* Al2Pt8Ta [C2/m, monoclinic]: r2SCAN meta-GGA average net Bader charge per Ta atom 1.86 e, average net Bader charge per Pt atom -0.78 e, average net Bader charge per Al atom 2.20 e
* CrCoCl6 [C2, monoclinic]: r²SCAN+U+rVV10 average net Bader charge per Co atom 1.22 e, average net Bader charge per Cr atom 1.65 e, average net Bader charge per Cl atom -0.48 e
* WSe6AtCl6 [P-1, triclinic]: r²SCAN+rVV10 formation energy from the elements -0.56 eV/atom
* cubic GeV4S8: r2SCAN meta-GGA mean energy of the filled sulfur 3p states measured from the valence band edge -3.53 eV
* WNiRhPt [I-4m2]: r2SCAN meta-GGA bulk resistivity times mean free path along the axis where the product is largest 11.3 ×10⁻¹⁶ Ω m²
* InAgPdLa [R3m, rhombohedral]: r2SCAN meta-GGA spectral width of the indefinite-permittivity range 0.00 eV, average interband dielectric loss factor ε″ over the 800–2500 nm band 33
* SrMo2P3O12 [P-1, triclinic]: r²SCAN+U hole effective mass at 31° from the normal to the bc plane 9.9 m_0, hole effective mass m_h* at 29° from [010] 38 m_0
* InIrTi6 [Pm-3, cubic]: r2SCAN meta-GGA number of electrons in occupied 3d states per Ti atom 2.9, centroid of the occupied Ti 3d PDOS (E_F = 0) -1.24 eV, number of electrons in occupied 5d states per Ir atom 7.9, centroid of the occupied Ir 5d PDOS (E_F = 0) -3.01 eV, number of electrons in occupied 5s states per In atom 1.2, centroid of the occupied In 5s PDOS (E_F = 0) -6.52 eV